First-principles data

formula & system & method & Cu mean bond length (domain interior) [Å] & d$_{mean}$(Cu) at the domain wall [Å] \\
\hline
the 180° domain wall on (21-30) in wurtzite CuBr & an IDB* with a kink every 2½ cells, whose step moves those kinks, at -3% biaxial strain across the polar axis & r2SCAN+rVV10 & 2.416 & 2.432 \\